First-principles data

We ran DFT-r2SCAN on Cu3SbSe4 in I-42m (+1.5% shear strain between [110] and [001]) and found that its mean distance to the nearest neighbour is 2.424 Å, its shortest distance from Se to its first shell of neighbours is 2.397 Å and its longest distance from Se to its first shell of neighbours is 2.619 Å.
When TiTaNbC₃ in Pm, No. 6 (+3% shear strain between [001] and [100]) is calculated with DFT-r2SCAN, the mean distance to the nearest neighbour is 2.191 Å, the shortest distance from Ti to its first shell of neighbours is 2.176 Å and the longest distance from Ti to its first shell of neighbours is 2.258 Å.
We ran DFT-r2SCAN on AgNbO3 in Pm-3m (on the lattice of NaNbO3) and found that its mean distance to the nearest neighbour is 2.137 Å and its mean distance from the Ag site to its 12 nearest neighbours is 2.791 Å.
When Zn2SSe in P3m1 (-4.5% biaxial strain in the (0001) plane, other dimensions held) is calculated with DFT-PBEsol, the mean distance to the nearest neighbour is 2.291 Å, the shortest distance from S to its first shell of neighbours is 2.255 Å and the longest distance from S to its first shell of neighbours is 2.278 Å.
We ran DFT-PBE on BeHg₂Cd₂Te₅ in R3m, No. 160 (on the lattice of BeHg2Zn2Te5) and found that its mean distance to the nearest neighbour is 2.670 Å and its mean distance from the Cd site to its 4 nearest neighbours is 2.763 Å.
When GaAlSb₂ in P3m1, No. 156 (-1.5% biaxial strain in the (10-10) plane, other dimensions held) is calculated with DFT-PBEsol, the mean distance to the nearest neighbour is 2.623 Å, the shortest distance from Ga to its first shell of neighbours is 2.611 Å and the longest distance from Ga to its first shell of neighbours is 2.636 Å.
We ran DFT-PBEsol on MgZnSc₄O₈ in F4̄3m, No. 216 (on the lattice of MgZnGa4O8) and found that its mean distance to the nearest neighbour is 1.943 Å and its mean distance from the Sc site to its 6 nearest neighbours is 2.032 Å.
We ran DFT-r2SCAN on NbW₂Mo in P2/m, No. 10 (+2% biaxial strain in the (001) plane, other dimensions held) and found that its mean distance to the nearest neighbour is 2.761 Å, its shortest distance from Mo to its first shell of neighbours is 2.763 Å and its longest distance from Mo to its first shell of neighbours is 2.819 Å.